| Formula | Case | Method | Remark | Formation energy of the defect in the 0 charge state [eV] |
|---|---|---|---|---|
| oxygen interstitial (O_i) in a-In-Ga-Zn-O with In:Ga:Zn = 4:1:1 | site that forms a peroxide in charge state 0, with one O bonded to Zn at 2.01 Å and In at 2.21 and 2.65 Å and the other to In at 2.20 and 2.26 Å, EF at the CBM, referenced to ½O2 | HISS | a learned potential made the glass; not checked against measurements, and a related check on crystals missed; one site in one model; includes a lasting rearrangement of the glass | 0.03 |